Simulation summary

(1 0 0) ordered ZnS0.8Se0.2 surface [I-4m2], 5.7 Å thick layer
functional: DFT-HSE06
calculated band gap: 3.24 eV

As2InRbZn [C2/m], substitutional gallium impurity at the zinc site (GaZn), 1/6 substitution
functional: DFT-PBEsol
calculated occupied-unoccupied gap: 0.000 eV

AuSiY [P-6m2]
functional: DFT-HSE06
DOS within ~0.2 eV of EF: 0.414 states/eV per atom
⟨vF⟩: 6.154 10⁵ m/s

PtBi2Se [R-3m]
functional: SevenNet-0 (machine-learned potential)
remark: doubtful: it relaxed to a cell whose proportions differ from the given one's by over 8%
incompressibility: 59 GPa

In2Ga3As3Sb2 [Imm2], (100) surface, 8.5 Å film
functional: PET-OMat-S+D3(BJ) (machine-learned potential)
surface energy per unit area: 0.61 J/m²

Mn2ZnZr3 [P4/mmm]
functional: DFT-PBEsol
frequency of the lowest Γ-point optical mode (negative values denote imaginary frequencies): 49.96 cm-1

Mg2O2S3Zn3 [P1]
functional: DFT-PBEsol
ε(0): 9.0

(1 0 0) AlS2Sn surface [I4/mcm], 15.6 Å thick layer
functional: DFT-HSE06
remark: doubtful: it includes the strain energy of another functional's geometry
surface energy per unit area: 0.05 J/m²

(1 0 0) CuGaPt4 surface [C2/m], 22.0 Å thick layer
functional: DFT-HSE06
DOS within ~0.2 eV of EF: 0.383 states/eV per atom

Ti4CrCN4 [R3m], neutral C vacancy, 40-atom cell
functional: DFT-PBEsol
DOS within ~0.4 eV of EF: 0.423 states/eV per atom
spin polarisation near the Fermi level: 5.01 %
total magnetization of the cell: 7.81 Bohr magnetons
highest spin moment of any atom: 1.983 Bohr magnetons

LaCu2, (110) film, about 13 Å thick
functional: DFT-r2SCAN
DOS within ~0.2 eV of EF: 0.683 states/eV per atom

Ga4Al2PAs5 [P1]
functional: DFT-r2SCAN
calculated widest DOS gap near the Fermi level EF: 1.435 eV
calculated occupied-unoccupied gap: 1.435 eV

Ca2Se4SrY [P2/m], neutral strontium-on-calcium antisite defect (SrCa) (site 2 of 2), calculated in a cell of 32 atoms
functional: DFT-r2SCAN
DOS within ~0.4 eV of EF: 0.269 states/eV per atom

Ga2SnTi5 [Fmmm]
functional: DFT-r2SCAN
DOS within ~0.4 eV of EF: 1.168 states/eV per atom

Mg2Pd3Si [R-3m], substitutional germanium impurity at the silicon site (GeSi), 1/4 substitution
functional: PET-OMat-S (machine-learned potential)
ΔE_sub: 0.38 eV

CaF6In, (001)-oriented slab, around 13 angstroms thick, outermost fluorine swapped out for bromine
functional: DFT-PBEsol
DOS within ~0.2 eV of EF: 1.954 states/eV per atom

(0 1 0) C2N2Ti3V surface [Cm], 7.4 Å thick layer
functional: DFT-HSE06
remark: doubtful: it includes the strain energy of another functional's geometry
surface energy per unit area: 3.15 J/m²

Au2Ni [C2/m]
functional: EAM (force field)
remark: without LO-TO splitting
highest optical phonon frequency at Γ: 213 cm-1

(1 1 0) AlIn2Zr3 surface [P4/mmm], 8.7 Å thick layer
functional: DFT-HSE06
DOS within ~0.2 eV of EF: 0.766 states/eV per atom

Ba3S5Si [P-43m]
functional: DFT-r2SCAN
median ħω of optical transitions: 6.792 eV

Co5FeZr6 [Cmmm]
functional: DFT-PBEsol
ΔHf: -0.29 eV atom⁻¹

Rh2SrZn2 [I4/mmm]
functional: MVS
DOS within ~0.2 eV of EF: 0.402 states/eV per atom

ordered CdS0.25Se0.75 [Pm], neutral selenium-on-cadmium antisite defect (SeCd) (site 5 of 8), 32 atoms per supercell, pure elements as reference
functional: DFT-PBEsol
E_form: 2.87 eV

As3Au5Ba2 [P-4m2]
functional: DFT-PBEsol
DOS within ~0.4 eV of EF: 0.305 states/eV per atom